DFT results

Crystal	Symmetry	Method	Excess enthalpy over a mechanical mixture of P63/mmc AgAlO₂ and P63/mmc AuAlO₂ [meV atom⁻¹]
AgAu3Al4O8	Imm2	DFT-r2SCAN	-8.661